## CuTl2As in No. 63
r²SCAN results
magnetic moment per atom: 0.0 μ_B/atom

## Sc2N in No. 166
PBEsol results
magnetic moment per atom: 0.0 μ_B/atom

## perovskite calcium zirconium sulfide in No. 62
r²SCAN results
magnetic moment per atom: 0.0 μ_B/atom

## CaSb2F8 in No. 12
r2SCAN+rVV10 results
magnetic moment per atom: 0.0 μ_B/atom

## Ti6CN5 in No. 12
r²SCAN results
magnetic moment per atom: 0.0 μ_B/atom

## MgCrO4 in Cmcm
r²SCAN results
magnetic moment per atom: 0.0 μ_B/atom

## Zn26AlS27 in No. 216
r2SCANh results
magnetic moment per atom: 0.0 μ_B/atom

## CdMnSnO4 in Imma
HSE06 results
magnetic moment per atom: 0.0 μ_B/atom

## Cu15Te8 in No. 156
r2SCAN+rVV10 results
magnetic moment per atom: 0.0 μ_B/atom

## Na6MgTi3Si2O8(PO4)4 in No. 1
r²SCAN results
magnetic moment per atom: 0.0 μ_B/atom

## Mg8Hg3GeS12 in P1
r2SCANh results
magnetic moment per atom: 0.0 μ_B/atom

## Sc3ZnO in No. 221
r²SCAN results
magnetic moment per atom: 0.0 μ_B/atom

## brucite-type manganese dihydroxide
r2SCAN+U+rVV10 results
magnetic moment per atom: 0.0 μ_B/atom

## La17BiSc6O36 in No. 1
HSE06 results
magnetic moment per atom: 0.0 μ_B/atom

## V25O32 in P1
r2SCAN+U results
magnetic moment per atom: 0.0 μ_B/atom

## CuAlSeS in No. 9
HSE06 results
magnetic moment per atom: 0.0 μ_B/atom

## Sc4CuS2 in No. 166
r²SCAN results
remark: the magnetic order is undecided
magnetic moment per atom: 0.0 μ_B/atom

## ScTe7S16 in R-3m
HSE06+D3 results
magnetic moment per atom: 0.0 μ_B/atom

## AgAlO2 in P63/mmc
r2SCAN+rVV10 results
magnetic moment per atom: 0.0 μ_B/atom

## Tl2SrO4 in Pnma
r²SCAN results
magnetic moment per atom: 0.0 μ_B/atom

## Ta5W5Mo2 in C2/m
r²SCAN results
magnetic moment per atom: 0.0 μ_B/atom

## BaRuO4 in No. 14
r²SCAN results
magnetic moment per atom: 0.0 μ_B/atom

## Ti4CuAg in No. 123
r²SCAN results
magnetic moment per atom: 0.0 μ_B/atom

## Pr3CBr5 in P-1
r2SCAN+rVV10 results
remark: 4f moments left out
magnetic moment per atom: 0.0 μ_B/atom

## Y2MoTe3O12 in No. 62
HSE06+D3 results
magnetic moment per atom: 0.0 μ_B/atom

## TlAuBr4 in No. 15
r2SCAN+rVV10 results
magnetic moment per atom: 0.0 μ_B/atom

## K2NiF4-type dibarium stannate
r²SCAN results
magnetic moment per atom: 0.0 μ_B/atom

## TiRhCu2 in P4mm
r2SCAN+rVV10 results
magnetic moment per atom: 0.0 μ_B/atom

## monoclinic nickel diphosphide in No. 15
r²SCAN results
magnetic moment per atom: 0.0 μ_B/atom

## Ca2Au3As in Fmmm
r²SCAN results
magnetic moment per atom: 0.0 μ_B/atom

## BGGS in No. 143
r²SCAN results
magnetic moment per atom: 0.0 μ_B/atom

## Ca2TmInSe5 in Cmc21
r2SCAN+rVV10 results
remark: 4f moments left out
magnetic moment per atom: 0.0 μ_B/atom